compound, symmetry, case, functional, remark, effective mass of electrons [m0], lab value
orthorhombic ordered Zr0.25Ti0.75O2, "C222, No. 21", applied [100]–[010] shear of +2.4%, DFT-PBE, "doubtful: the cells may differ in a second way, such as a distortion that only some of them made, so their differences needn't come from the stated change", 0.71, -
rhombohedral ordered Al0.5In1.5O3, "R-3, No. 148", "ordered, space group R3, 12% unlike pairs", DFT-PBE, -, 0.20, -
Al3As2Sb, Imm2, -, r2SCAN+rVV10, -, 0.32, -
rhombohedral AgLiCl2, "R-3m, No. 166", -, r2SCAN+rVV10, -, 0.41, -
trigonal ordered In0.25Ga0.75S, "P3m1, No. 156", in the InGa3Se4 lattice, PBEsol+D3(BJ), -, 0.16, -
tetragonal ZrHf2SiO8, "I-4m2, No. 119", under biaxial strain of +0.75% in the (001) plane, DFT-PBEsol, -, 0.58, -
trigonal ordered WSe1.25Te0.75, "P3m1, No. 156", -0.5% [1-100] uniaxial strain, RPBE, doubtful, 0.45, -
orthorhombic Ti2ZrHfO8, "C222, No. 21", "+1.6% [001] uniaxial strain, lateral dimensions fixed", DFT-PBEsol, -, 0.77, -
rhombohedral IGZO, "R3m, No. 160", under biaxial strain of -0.75% in the (0001) plane, DFT-PBE, -, 0.18, unstrained InGaZnO4 (amorphous): electron mass 0.34 m_e
monoclinic SnHf2GeO8, "P2, No. 3", -, DFT-r2SCAN, -, 0.51, -
beta-tridymite silicon dioxide, "P63/mmc, No. 194", "-3% equibiaxial strain in (11-20), other strain components zero", PBE+D4, -, 0.61, "SiO2 (amorphous): electron mass 0.5 m_e (film, tunnelling effective mass, thermally grown thin oxide, Fowler-Nordheim tunnelling)"
trigonal AlGa2InSe4, "P3m1, No. 156", "+2% equibiaxial strain in (0001), other strain components zero", PBE+D4, -, 0.10, -
orthorhombic ordered CdS0.5Se0.5, "I212121, No. 24", under biaxial strain of +1% in the (001) plane, DFT (LDA), -, 0.05, -
trigonal BiCs3SbI9, "P3m1, No. 156", -, DFT-PBEsol, -, 0.24, -
CdPbTe2, R3m, -, RPBE, -, 0.45, -
cubic caesium antimonide, "Fm-3m, No. 225", "-3% [110] uniaxial strain, lateral dimensions fixed", DFT-PBE, -, 0.16, -